First-principles data

amorphous In-Ga-Zn-O (In:Ga:Zn = 1:3:6), O atom (bonded to 1 In, 1 Ga and 1 Zn; 3.88 Å from the defect) at an O vacancy (charge +2; the missing O was bonded to 2 In, 1 Ga and 1 Zn; nearest metals In at 2.0 Å, Zn at 2.2 Å, Ga at 2.3 Å, In at 2.7 Å and Zn at 3.3 Å) by HSE06 on r2SCAN geometries (remark: such values missed their lab check; a learned potential made the glass; includes a lasting rearrangement of the glass) => oxygen-17 quadrupolar coupling C_Q 6.33 MHz
InGaZnO4 with an amorphous structure, O atom (neighbours Ga at 1.79 Å (which has 4 O), Zn at 1.91 Å (4 O), Zn at 1.93 Å (4 O)), non-defective cell, melt-quench realization 5, spectrum broadened by 1 eV, photon energies calibrated using the experimental ZnO peak by LAK with a full core hole on r2SCAN geometries (remark: such values missed their lab check; a learned potential made the glass) => photon energy at which the O K-edge absorption cross section first reaches 0.25 Mb 531.99 eV, center of mass of the O K-edge XAS spectrum between 528 and 548 eV 538.52 eV, energy position of peak 1 of 3 in the O K-edge X-ray absorption near-edge structure 533.4 eV, position of the 2nd of 3 oxygen K-edge absorption peaks 535.7 eV, oxygen K-edge NEXAFS peak position (3rd peak out of 3) 537.6 eV
polar orthorhombic (space group No. 29) HfO2 co-substituted with Al (3.12% of cation sites) and Sc (3.12% of cation sites) plus compensating O-site vacancies (1.56% of O sites), stress-free cell, one SQS of composition Hf30AlScO63, uniform +P to -P reversal, polar ↔ spacer layers by LDA (remark: not checked against measurements; another path to the same state is lower) => polarisation switching barrier 128.6 meV per formula unit
the gas-phase dissociative ionization e⁻ + SnCl3(NH2) → SnCl2(NH2) + Cl⁺ + 2 e⁻ by r2SCAN-D4//ωB97X-D3(BJ) (remark: not checked against measurements) => 0 K thermochemical limit for the reaction 16.50 eV
Co substituting for Si at the coincidence interface of Si-terminated CoSi2(111) with two sheets of graphene, substituting on the most compressed Si site, one antisite atom per 1.10 nm², matched at 3:7 surface cells, rotated by 10.9°, graphene strained by 0.1% and 0.1% by r2SCAN+rVV10 (remark: not checked against measurements; an idealized interface, with no sites tried inside the graphene; the antisite atom relaxes over 1 Å off that site) => energy of the segregated solute minus that of the solute on a substitutional site in bulk CoSi2 -0.04 eV
bare Ru(0001), tricarbonyl(2,3-dimethylbutadiene)ruthenium adsorbed on a full inhibitor layer of butanethiol (bound by BuSH → C4H9S* + ½ H2; 5.7 per nm²), 1.57 nm² cell by r2SCAN+rVV10 (remark: not checked against measurements) => molecular adsorption energy, E(surface + molecule) − E(surface) − E(molecule) -0.50 eV
pristine TiN(100), reaction Mo(cht)(CO)3 → C10H7MoO3* + H* (by C-H scission, on the surface's metal atoms; Mo(cht)(CO)3 = tricarbonyl(cycloheptatriene)molybdenum), supercell area of 1.16 nm² by RPBE//r2SCAN+rVV10 (remark: r2SCAN+rVV10 missed its lab check on barriers; the adsorbed molecule has a nearly broken bond) => activation energy Ea referenced to the adsorbed state 1.21 eV
a free-standing (001) film of 4 cation layers cut from polar orthorhombic (Pca21) Hf0.5Zr0.5O2, polar axis c, Hf and Zr in alternate planes, with 1 × (OH⁻ added on the positive face and H⁺ added on the negative face) per 26 Å² cell by r2SCAN+rVV10 (remark: not checked against measurements; rough, as the bare film leaves this phase) => adsorption energy ΔE_ads of H2O on the bare slab, normalized per pair of surface charges added (negative if stabilizing) -1.111 eV
clean Ir(111), Si atom (bonded to H and 3 N) of intact adsorbed SiH(NMe2)3, coverage 0.98 × 10¹⁴ cm⁻² by r2SCAN ΔSCF on r2SCAN+rVV10 geometries (remark: its lab check passed, but had no case like this; at best metastable, as a reacted form is lower) => Si 2p3/2 XPS peak position on a Fermi-referenced binding-energy scale calibrated with one measured line 101.15 eV
freestanding (110)-oriented tetragonal HfO2 (P42/nmc) thin film with a thickness of 4 cation layers, orientation given for a 3.6 × 3.6 × 5.2 Å bulk cell, uncapped, in-plane lattice optimized within the film's symmetry, areas referred to the as-cut film by LDA on r2SCAN+rVV10 geometries (remark: not checked against measurements) => polymorph energy of the bulk from which the slab was cut, measured from the monoclinic (P21/c) bulk 114.6 meV per cation
clean anatase-TiO2(101) slab, surface Ti atom (bonded to 5 O, and to Cl of the adsorbate; 0.5 Å below the adsorbate-free surface's top heavy atom; one of 3 alike) beside the adsorbed product of the step HfCl3* → HfCl2* + Cl* (earlier: HfCl4 dissociates at its bond to Cl), coverage 0.86 × 10¹⁴ cm⁻² by HSE06 ΔSCF on r2SCAN+rVV10 geometries (remark: its lab check passed, but had no case like this; the product may have lower forms; less sure for a transition metal in a compound) => binding energy offset of the titanium 2p3/2 photoemission peak from the substrate's own peak -0.36 eV
chlorine substituting for oxygen in amorphous indium gallium zinc oxide (In:Ga:Zn = 1:1:4), site: O, original coordination: 2 Zn (1.91, 1.92 Å) + 1 In (2.08 Å), Fermi level: CBM, reference states: ½Cl2 and ½O2 by DD-PBE0 (remark: a learned potential made the glass; not checked against measurements; one site in one model; includes a lasting rearrangement of the glass) => charged-state formation energy (q = -1) 1.74 eV